Compound, Space group, System, Theory, Result
La3Ta2N6 (lanthanum tantalum nitride), I4/mmm, "(101) slab, 4.0 Å thick layer", optB88-vdW, density of electronic states g(E) within roughly 0.2 eV on either side of the Fermi level 0.458 states/eV per atom
Zr2Ti2CrN5 (zirconium titanium chromium nitride), I4/mmm, -, r2SCAN, density of electronic states g(E) within roughly 0.2 eV on either side of the Fermi level 0.392 states/eV per atom; spin polarization near the Fermi level 7.83 %; maximum spin magnetic moment on a single atom 2.758 μB
TiTa2Mo intermetallic, Immm, "(010) slab, 4.6 Å thick layer", MS-B86bl, density of electronic states g(E) within roughly 0.2 eV on either side of the Fermi level 1.511 states/eV per atom
YScGe2, Pmc21, "(110) surface, 9.4 Å film", PBEsol, density of electronic states g(E) within roughly 0.2 eV on either side of the Fermi level 0.488 states/eV per atom
L12 ZrPt3(111) surface, -, 4.6 Å thick layer, HSE12, density of electronic states g(E) within roughly 0.2 eV on either side of the Fermi level 0.583 states/eV per atom
VMn2Al5, I4/mmm, "(100) surface, 7.6 Å film", PBEsol, density of electronic states g(E) within roughly 0.2 eV on either side of the Fermi level 0.577 states/eV per atom; spin polarization near the Fermi level -16.67 %; maximum spin magnetic moment on a single atom 2.962 μB
La6GaSn2, P-62m, -, r2SCAN, density of electronic states g(E) within roughly 0.2 eV on either side of the Fermi level 0.999 states/eV per atom
Co3Al4 intermetallic, R-3m, "(0001) slab, 19.2 Å thick layer", LDA, density of electronic states g(E) within roughly 0.2 eV on either side of the Fermi level 0.671 states/eV per atom
BaGa2Ge2, I4/mmm, "(100) surface, 17.8 Å film", r2SCAN+D3(BJ)-ATM, density of electronic states g(E) within roughly 0.2 eV on either side of the Fermi level 0.351 states/eV per atom
tetragonal CePdAl3(100) surface, -, 4.3 Å thick layer, r2SCAN, density of electronic states g(E) within roughly 0.2 eV on either side of the Fermi level 1.607 states/eV per atom
MoMnGaC (molybdenum manganese gallium carbide), P-3m1, -, r2SCAN, density of electronic states g(E) within roughly 0.2 eV on either side of the Fermi level 0.363 states/eV per atom; spin polarization near the Fermi level -28.05 %; maximum spin magnetic moment on a single atom 2.476 μB
MgSc2N, P63/mmc, -, HSEsol, density of electronic states g(E) within roughly 0.2 eV on either side of the Fermi level 0.764 states/eV per atom